Relaxed structures from a DFT study of the step H2O → OH* + H* (H2O dissociates at a bond to H) on bare Ir(111)

They can include metastable forms, forms that only their symmetry keeps from distorting, and reference structures, such as a clean host or a free molecule. Many lattices were held, and may come from another functional. Learned potentials proposed many of the starting structures, and made any amorphous part.

A slab (2 H, 64 Ir and 1 O atoms), relaxed in r2SCAN+rVV10 with the first 32 atoms held:
67
Lattice="10.8437 0 0 -5.4218 9.3909 0 0 0 19" pbc="T T F"
Ir 0 1.565 4.75
Ir 2.711 1.565 4.75
Ir 5.422 1.565 4.75
Ir 8.133 1.565 4.75
Ir -1.356 3.913 4.75
Ir 1.356 3.913 4.75
Ir 4.066 3.913 4.75
Ir 6.777 3.913 4.75
Ir -2.711 6.261 4.75
Ir 0 6.261 4.75
Ir 2.711 6.261 4.75
Ir 5.422 6.261 4.75
Ir -4.066 8.608 4.75
Ir -1.356 8.608 4.75
Ir 1.356 8.608 4.75
Ir 4.066 8.608 4.75
Ir 1.356 0.783 6.964
Ir 4.066 0.783 6.964
Ir 6.777 0.783 6.964
Ir 9.488 0.783 6.964
Ir 0 3.13 6.964
Ir 2.711 3.13 6.964
Ir 5.422 3.13 6.964
Ir 8.133 3.13 6.964
Ir -1.356 5.478 6.964
Ir 1.356 5.478 6.964
Ir 4.066 5.478 6.964
Ir 6.777 5.478 6.964
Ir -2.711 7.826 6.964
Ir 0 7.826 6.964
Ir 2.711 7.826 6.964
Ir 5.422 7.826 6.964
Ir -4.061 7.04 9.148
Ir 0.007 0.003 9.159
Ir 2.713 0.005 9.159
Ir -1.321 2.331 9.196
Ir 4.043 2.329 9.193
Ir 6.782 2.338 9.162
Ir 1.36 2.357 9.169
Ir -2.697 4.677 9.156
Ir 0.008 4.692 9.161
Ir 2.712 4.688 9.162
Ir 5.419 4.678 9.153
Ir -1.347 7.037 9.16
Ir 1.361 7.037 9.153
Ir 4.068 7.035 9.155
Ir 0.003 9.387 9.156
Ir 2.717 9.387 9.155
Ir 5.425 1.556 11.344
Ir 8.137 1.554 11.342
Ir -1.372 3.918 11.341
Ir 4.09 3.915 11.338
Ir 6.778 3.911 11.34
Ir -2.71 6.244 11.337
Ir 5.424 6.247 11.339
Ir -0.011 6.286 11.335
Ir 2.728 6.28 11.336
Ir -4.06 8.536 11.307
Ir -1.343 8.598 11.34
Ir 1.362 8.61 11.343
Ir 4.062 8.597 11.338
Ir 0.013 1.567 11.407
Ir 2.707 1.573 11.409
Ir 1.356 3.978 11.398
H 1.333 4.122 12.991
O 1.362 1.356 13.057
H 1.362 2.22 13.502

A slab (2 H, 64 Ir and 1 O atoms), relaxed in rev-vdW-DF2 with the first 32 atoms held:
67
Lattice="10.8437 0 0 -5.4218 9.3909 0 0 0 19" pbc="T T F"
Ir 0 1.565 4.75
Ir 2.711 1.565 4.75
Ir 5.422 1.565 4.75
Ir 8.133 1.565 4.75
Ir -1.356 3.913 4.75
Ir 1.356 3.913 4.75
Ir 4.066 3.913 4.75
Ir 6.777 3.913 4.75
Ir -2.711 6.261 4.75
Ir 0 6.261 4.75
Ir 2.711 6.261 4.75
Ir 5.422 6.261 4.75
Ir -4.066 8.608 4.75
Ir -1.356 8.608 4.75
Ir 1.356 8.608 4.75
Ir 4.066 8.608 4.75
Ir 1.356 0.783 6.964
Ir 4.066 0.783 6.964
Ir 6.777 0.783 6.964
Ir 9.488 0.783 6.964
Ir 0 3.13 6.964
Ir 2.711 3.13 6.964
Ir 5.422 3.13 6.964
Ir 8.133 3.13 6.964
Ir -1.356 5.478 6.964
Ir 1.356 5.478 6.964
Ir 4.066 5.478 6.964
Ir 6.777 5.478 6.964
Ir -2.711 7.826 6.964
Ir 0 7.826 6.964
Ir 2.711 7.826 6.964
Ir 5.422 7.826 6.964
Ir 0.006 0.003 9.175
Ir 2.713 0.006 9.174
Ir -1.324 2.332 9.211
Ir 4.045 2.331 9.208
Ir 6.781 2.34 9.176
Ir 1.359 2.357 9.184
Ir -2.698 4.679 9.17
Ir 0.007 4.693 9.175
Ir 2.712 4.69 9.177
Ir 5.419 4.68 9.168
Ir -4.062 7.038 9.161
Ir -1.349 7.038 9.174
Ir 1.36 7.039 9.169
Ir 4.068 7.036 9.17
Ir 0.002 9.388 9.171
Ir 2.716 9.388 9.169
Ir -4.062 8.542 11.334
Ir 0.01 1.568 11.434
Ir 2.708 1.573 11.436
Ir 5.425 1.559 11.373
Ir 8.135 1.556 11.372
Ir -1.372 3.919 11.371
Ir 4.088 3.917 11.367
Ir 6.777 3.912 11.37
Ir 1.355 3.976 11.42
Ir -2.711 6.247 11.367
Ir 5.423 6.249 11.369
Ir -0.011 6.286 11.365
Ir 2.726 6.281 11.365
Ir -1.345 8.6 11.369
Ir 1.361 8.611 11.373
Ir 4.061 8.6 11.366
H 1.331 4.13 13.029
O 1.361 1.368 13.104
H 1.361 2.249 13.544

A slab (2 H, 64 Ir and 1 O atoms), relaxed in PBEsol with the first 32 atoms held:
67
Lattice="10.8437 0 0 -5.4218 9.3909 0 0 0 19" pbc="T T F"
Ir 0 1.565 4.75
Ir 2.711 1.565 4.75
Ir 5.422 1.565 4.75
Ir 8.133 1.565 4.75
Ir -1.356 3.913 4.75
Ir 1.356 3.913 4.75
Ir 4.066 3.913 4.75
Ir 6.777 3.913 4.75
Ir -2.711 6.261 4.75
Ir 0 6.261 4.75
Ir 2.711 6.261 4.75
Ir 5.422 6.261 4.75
Ir -4.066 8.608 4.75
Ir -1.356 8.608 4.75
Ir 1.356 8.608 4.75
Ir 4.066 8.608 4.75
Ir 1.356 0.783 6.964
Ir 4.066 0.783 6.964
Ir 6.777 0.783 6.964
Ir 9.488 0.783 6.964
Ir 0 3.13 6.964
Ir 2.711 3.13 6.964
Ir 5.422 3.13 6.964
Ir 8.133 3.13 6.964
Ir -1.356 5.478 6.964
Ir 1.356 5.478 6.964
Ir 4.066 5.478 6.964
Ir 6.777 5.478 6.964
Ir -2.711 7.826 6.964
Ir 0 7.826 6.964
Ir 2.711 7.826 6.964
Ir 5.422 7.826 6.964
Ir 0.007 0.005 9.148
Ir 2.713 0.007 9.148
Ir 6.781 2.34 9.148
Ir -2.698 4.68 9.142
Ir 0.006 4.693 9.147
Ir 2.712 4.69 9.149
Ir 5.419 4.68 9.139
Ir -4.062 7.039 9.133
Ir -1.349 7.038 9.145
Ir 1.36 7.039 9.141
Ir 4.068 7.036 9.141
Ir 0.002 9.388 9.142
Ir 2.716 9.388 9.142
Ir -1.324 2.333 9.179
Ir 4.044 2.332 9.176
Ir 1.359 2.357 9.154
Ir 5.424 1.559 11.317
Ir 8.136 1.556 11.317
Ir -1.374 3.92 11.316
Ir 4.091 3.916 11.313
Ir 6.777 3.912 11.314
Ir -2.711 6.247 11.311
Ir 5.424 6.249 11.312
Ir -0.012 6.288 11.311
Ir 2.728 6.282 11.311
Ir -4.061 8.54 11.284
Ir -1.344 8.6 11.315
Ir 1.361 8.611 11.317
Ir 4.061 8.6 11.311
Ir 0.014 1.565 11.378
Ir 2.705 1.571 11.379
Ir 1.354 3.98 11.359
O 1.361 1.406 13.022
H 1.327 4.145 12.961
H 1.361 2.321 13.396
